Calculated properties

interstitial H in amorphous InGaZnO4 of low density (5.53 g/cm³), mean over sites; HSE (remark: a learned potential made the glass; not checked against measurements; some of its traps are shallow in r2SCAN, and may ionise in a larger cell); reaction energy ΔE for converting the hydride to OH beside two trapped electrons in the -1 charge state -0.49 eV
CH3-terminated amorphous SiO2 (4.1 Si-CH3 nm⁻²), C atom (in a molecule with no bond to the surface; bonded to H and 2 C; one of 5 alike) of intact adsorbed SiPh(OMe)3, surface coverage 0.69 nm⁻²; PBEsol ΔSCF on r2SCAN+rVV10 geometries (remark: its lab check passed, but had no case like this; one small patch, and a learned potential made the glass); C 1s core ionization energy (relative to the vacuum level of the surface with no adsorbate, calibrated using one experimental peak) 289.14 eV